DFT results

In$_4$GaAsSb$_4$ (Imm2), neutral Sb vacancy defect (site 2 of 4), 30-atom simulation cell; GGA-PBEsol; theoretical energy gap between occupied and unoccupied states: 0.000 eV
Sc$_5$AlN$_6$ (scandium aluminum nitride) (P$\bar{3}$m1), neutral N vacancy defect (site 3 of 3), 48-atom simulation cell; HSE; theoretical energy gap between occupied and unoccupied states: 0.000 eV
CoOsF$_6$ (cobalt osmium fluoride) (R$\bar{3}$), Cr-for-Co substitution, 1 in every 4 substituted; r2SCANh; theoretical energy gap between occupied and unoccupied states: 0.000 eV; net spin magnetisation per cell: 19 μ_B; largest on-site spin moment: 2.866 μ_B
In$_8$As$_7$Sb (R3), Se-for-As substitution (site 2 of 3), 1 in every 14 substituted; HSE; theoretical energy gap between occupied and unoccupied states: 0.000 eV